Computed values

the reaction CO* → C* + O* on Mo(110) precovered with 8.9 Cl per nm² (1.12 nm² cell) was studied in harmonic transition-state theory on RPBE//rev-vdW-DF2 (remark: the surface itself rearranges; the layer rearranges into a higher form than its reference, and a lower one may exist; the barrier may be too high, as the path starts above the reactants' lowest state), where its log10 of the reverse rate coefficient in s⁻¹ per surface site at 300 °C, for unit coverages of the reacting species equals -10.6.